First-principles data

| Compound | Case | Theory | Remark | Isotropic ²⁵Mg hyperfine coupling a [MHz] | Axial ²⁵Mg hyperfine coupling b (A∥ = a + 2b) [MHz] |
|---|---|---|---|---|---|
| diamond (carbon) | (Mg(C) + O(C)) complex, charge -1, spin 1/2, about Cs symmetry, nucleus: Mg with 1 O at 1.75 Å and 10 C at 1.84 to 2.56 Å, part of the defect, 2.55 Å from the atom with the most spin | DD-PBE0 on HSE06 geometries | the isotropic part lacks core polarization | 1.36 | -0.38 |